First-principles data

Within RPBE + harmonic transition-state theory on rescaled rev-vdW-DF2 geometries and vibrations, outward migration of nitrogen at the Al/Ru-terminated (110) surface of RuAl (the most weakly bound atom of an adsorbed layer of 5.3 N atoms/nm² (4 per cell), with the others left on the surface, from its most stable site 2.15 to 4.3 Å deep to that up to 2.15 Å deep) (remark: not checked against measurements) is found to have a base-10 logarithm of the rate constant in s⁻¹ at 200 °C of -5.7, a base-10 logarithm of the rate constant in s⁻¹ at 300 °C of -2.4 and a base-10 logarithm of the rate constant in s⁻¹ at 400 °C of -0.1. Within rev-vdW-DF2, Si<sub>2</sub>H<sub>6</sub> on NiSi(111) with mixed Ni/Si termination and a dmap precoverage of 1.9 per nm² (1.54 nm² cell, dmap: 1-dimethylamino-2-propoxide) (remark: an adsorbed state may be short-lived; the layer has a lower arrangement that the search missed) is found to have a d<sub>min</sub>(Si–Ni), adsorbate Si to surface Ni of 2.32 Å, a shortest adsorbate-surface Si-Si bond length of 2.73 Å, a d<sub>min</sub>(H–Ni), adsorbate H to surface Ni of 1.58 Å, a maximum Si–H bond distance in the adsorbate of 1.71 Å and a d(Si–Si) in the adsorbate of 2.36 Å. Within r2SCAN+rVV10, a surface Mo atom (bonded to 10 Mo, and to 2 C and Mo of the adsorbate; 0.2 Å above the adsorbate-free surface's top heavy atom; one of 3 alike) beside intact adsorbed Mo(C6H6)2 on clean Mo(110) surface (coverage 0.89 per nm²) (remark: partly dissociated, with a bond stretched by over 18%) is found to have a smallest bond length d(Mo–Mo) of 2.67 Å, a max. Mo-Mo bond distance of 3.40 Å, a distance from Mo to the nearest C atom of the adsorbate of 2.51 Å, a length of the longest molybdenum–carbon bond to the adsorbed species of 2.52 Å and a Mo–Mo bond distance to the adsorbed species of 2.62 Å. Be on C's site in C in Fd-3m (charge +1, spin 3/2, about Td symmetry, nucleus: C with 4 C at 1.53 to 1.55 Å, 3.9 Å from the atom with the most spin, mean of 12 alike) was studied in DD-PBE0 on HSE06 geometries, where its ¹³C Fermi contact term a equals 4.10 MHz, its dipolar part of the ¹³C hyperfine interaction, (A∥ − A<sub>iso</sub>)/2 equals 1.75 MHz and its Voronoi spin population of the atom equals 0.037 electrons. Within PBEsol, the band of the bend of OH bonded to Ga and Hf (the lower in wavenumber of 2 such; one mode per cell) at the reacting site after the step O-HfCl3* + H2O → O-HfCl2(OH)* + HCl (earlier: HfCl4 binds at O-H and loses Cl as HCl) on amorphous InGaZnO4 with 6.9 OH per nm² (1.2 nm² cell) (remark: not checked against measurements; one small patch, and a learned potential made the glass; other bonds also changed, which the equation doesn't show; the product may have lower forms) is found to have a per-cell infrared absorption intensity for light polarized normal to the surface of 26 km/mol. A C atom (in C5H2F6O2; bonded to H and 2 C) of reacted hexafluoroacetylacetone (enol) (turned into C5H3F6O3 (with OH from the slab, on Ge)) on Ge(100)-(2×1), with one OH and one H on each dimer, and every OH on the same side of the row (coverage 0.78 per nm²) was studied in PBEsol ΔSCF on r2SCAN+rVV10 geometries (remark: not checked against measurements; other products may be lower), where its C 1s core-level shift relative to C bonded to H and 2 C in gas-phase Hhfac equals -2.32 eV. Within LAK with a full core hole on r2SCAN geometries, a random O atom in non-crystalline In–Ga–Zn oxide with [In]:[Ga]:[Zn] = 1:1:4 (defect-free) (remark: such values missed their lab check; a learned potential made the glass) is found to have a mean O K-edge onset energy of the 3 sites coordinated by 2 In and 2 Zn (at a cross section of 0.25 Mb, 1 eV broadening, aligned to the experimental ZnO peak) of 531.61 eV, an onset energy E<sub>onset</sub> of the O K absorption edge at 0.25 Mb (average of the 3 sites with a first coordination shell of 1 In, 2 Ga and 1 Zn, 1 eV broadening, calibrated against the measured ZnO peak) of 532.43 eV, an onset energy E<sub>onset</sub> of the O K absorption edge at 0.25 Mb (average of the 6 sites with a first coordination shell of 1 In, 1 Ga and 1 Zn, 1 eV broadening, calibrated against the measured ZnO peak) of 531.85 eV and an onset energy E<sub>onset</sub> of the O K absorption edge at 0.25 Mb (average of the 4 sites with a first coordination shell of 1 In, 1 Ga and 2 Zn, 1 eV broadening, calibrated against the measured ZnO peak) of 532.07 eV. Within HSE06 on r2SCAN+rVV10 geometries, polar orthorhombic (Pca21) Hf0.5Zr0.5O2 ((011) film at -3% biaxial strain, one quasi-random Hf16Zr16O64 cell, uniform polarization reversal with the polar and spacer layers swapping roles) (remark: not checked against measurements) is found to have a ferroelectric switching barrier of 37.9 meV per formula unit. Within HSE06 on r2SCAN geometries, Fd-3m Ge with [Ti_Ge] = 1.4×10²¹ cm⁻³ (3.12% of lattice sites) (periodic array of neutral dopants, at the undoped r2SCAN lattice, no spin-orbit coupling, conduction band edge taken at L) (remark: not checked against measurements) is found to have a number of free charge carriers in the host bands per impurity atom of 0.00. CH<sub>3</sub>C(CH<sub>2</sub>)OH on Al-terminated NiAl(100) was studied in rev-vdW-DF2 (remark: this method missed its lab check), where its adsorption energy (negative values indicate binding) equals -2.29 eV and its energy of formation from CH<sub>4</sub>(g), H<sub>2</sub>O(g) and H<sub>2</sub>(g) equals 1.05 eV. Within HSE06 ΔSCF, a Ga atom (bonded to 4 O at 1.84 to 1.97 Å; 2.0 Å from the defect's centre; 2.4 Å into the amorphous InGaZnO4 from the interface) at an O vacancy (charge +2; 2.2 Å into the amorphous InGaZnO4 from the interface) in a stack of SiO<sub>2</sub> on InGaZnO<sub>4</sub> (both amorphous) (remark: atoms' shifts narrowly missed their lab check; one small model of the interface; includes a wider rearrangement of the stack; an unsure alignment; the defect has rebonded away from its first site) is found to have a Ga 2p core-level shift relative to the same atom in the defect-free structure of 0.33 eV. An O atom (neighbours In at 2.05 Å (which has 5 O), In at 2.16 Å (5 O), In at 2.17 Å (6 O)) in non-crystalline In–Ga–Zn oxide with [In]:[Ga]:[Zn] = 2:3:1 (defect-free, quenched sample 8, 1 eV broadening, energy scale calibrated to ZnO's measured peak) was studied in r2SCAN with a full core hole (remark: not checked against measurements; a learned potential made the glass), where its cross section at the 1st of 3 maxima in the O K-edge NEXAFS spectrum equals 1.02 Mb, its cross section at the 2nd of 3 maxima in the O K-edge NEXAFS equals 0.83 Mb and its maximum cross-section of the 3rd of 3 peaks in the O K-edge absorption spectrum equals 0.87 Mb. Within LAK on r2SCAN geometries, the F-43m InP host with calcium incorporated at 1.56% of the indium lattice positions (3.1×10²⁰ cm⁻³) (periodic array of neutral dopants, at the undoped r2SCAN+rVV10 lattice, no spin-orbit coupling) (remark: the same calculation in HSE06 missed its lab check) is found to have an absorption-edge blueshift of the pristine host in the rigid-band approximation (RBA) at equivalent hole doping of 0.209 eV, a Drude effective mass for an equal density of holes in the rigid bands of the undoped host of 0.537 m_e and an unscreened plasmon energy of the undoped host at matched hole density in the rigid-band approximation (RBA) of 0.887 eV. A Zn atom (bonded to 4 O; 3.76 Å from the defect) at an O vacancy (charge +2; the missing O was bonded to 1 In and 3 Zn; nearest metals Zn at 1.9 Å, Zn at 2.3 Å, In at 2.3 Å, Zn at 2.6 Å and Zn at 2.9 Å) in amorphous indium zinc oxide with an atomic In:Zn ratio of 1:2 was studied in LAK on r2SCAN geometries (remark: such values missed their lab check; a learned potential made the glass), where its ⁶⁷Zn quadrupole coupling C_Q (eQV_zz/h) equals 10.4 MHz. Within r2SCAN, MgZnO<sub>2</sub>:Al (space group Pmc2₁) with Al substituting 12.5% of Zn, [Al_Zn] = 2.6×10²¹ cm⁻³ (ordered alloy, periodic array of neutral dopants, at the undoped r2SCAN lattice, no spin-orbit coupling) (remark: not checked against measurements) is found to have a Fermi level relative to the conduction band minimum of the undoped host at the same electron concentration with a jellium background of 1.576 eV. Within PBE0-D3(BJ) on r2SCAN+rVV10 geometries, the reaction La-O + H2 → La-H + H-O of one molecule with one La-O bond in amorphous La2Si2O7 (mean over 3 typical bonds) (remark: the same calculation in r2SCAN+rVV10 missed its lab check on reaction energies; a learned potential made the glass; the search is unsure in glasses with a metal; many such bonds gave no path; at some sites the attacked bond doesn't fully break) is found to have an E(product) − E(empty glass) − E(free molecule) of 1.49 eV.